Q: What does AM05 give for NiAs-type PdSb?
A: The compression modulus is 114 GPa.

Task: estimate the PET-OMat-S (machine-learned potential) result for MoVGaC in P-3m1.
Answer: compression modulus 167 GPa

Task: estimate the r2SCAN result for In4BP3As2 in Imm2.
Answer: calculated E_g^dir 0.369 eV

Task: estimate the rVV10 result for C10H8Br2Cl2N2Pd in P-1 (remark: without LO-TO splitting).
Answer: top zone-centre optical mode 3137 cm^-1

Q: What does HSE06 give for tetragonal Sr2Ca2Sb2Te in No. 139?
A: The calculated E_g^dir is 1.027 eV.

Q: What does r2SCAN give for monoclinic Ni6PtPd in No. 8?
A: The enthalpy of formation is 0.0 eV/atom.

Q: What does r2SCAN give for orthorhombic LaCoGe2 in No. 63?
A: The unit-cell parameter a is 4.317 Å, the cell length b is 16.77 Å, the unit-cell edge length c is 4.235 Å, the density is 7.435 g/cc and the average nearest-neighbor distance is 2.542 Å.

Q: What does r2SCAN give for monoclinic HgZn3SSe3 in No. 8 (biaxial ε_∥ = -1.2%, (001) plane)?
A: The electron band mass is 0.11 m₀.

Task: estimate the PET-OMAD-S (machine-learned potential) result for rhombohedral Zr5Sn2C3 in No. 166.
Answer: VRH shear modulus G 84.28 GPa, polycrystalline Young's modulus (Hill) 208.5 GPa, single-crystal elastic constant C11 244.9 GPa, single-crystal elastic constant C12 79.53 GPa, single-crystal elastic constant C13 75.52 GPa and single-crystal elastic constant C33 239.9 GPa

Q: What does PBEsol give for rhombohedral KN3 in No. 166?
A: The θ_D from elastic constants is 207.8 K.

Task: estimate the r2SCAN+D3(BJ) result for monoclinic C10H4P2S2 in No. 14.
Answer: enthalpy of formation 0.3 eV/atom

Q: What does HSE12+SOC give for triclinic HfNb3In2 in No. 1 (biaxial ε_∥ = -3%, (001) plane)?
A: The N(E) within ~0.4 eV of E_F is 0.477 states/eV per atom.

Q: What does HSE06 give for CsRbAgBi in P21/m?
A: The electron band mass is 0.18 m₀.

Q: What does rev-vdW-DF2 give for trigonal ReTe2 in No. 164?
A: The atomic volume is 25 Å3/atom.

Q: What does PET-OMAD-S (machine-learned potential) give for orthorhombic Cd2Zn2SeTe3 in No. 42?
A: The compression modulus is 46 GPa.

Q: What does HSE06+BSE give for cubic double perovskite Sr2AlNbO6 (biaxial ε_∥ = +2.25%, (111) plane)?
A: The lowest direct exciton binding energy is 0.679 eV and the refractive index at λ = 589 nm from the Bethe–Salpeter equation is 2.191.